Simulation summary

- cubic Hf₄BC₃ in Pm-3m, neutral missing Hf atom (next to 2 B and 4 C), 32-atom supercell, elemental reference states: r²SCAN energy of formation 9.05 eV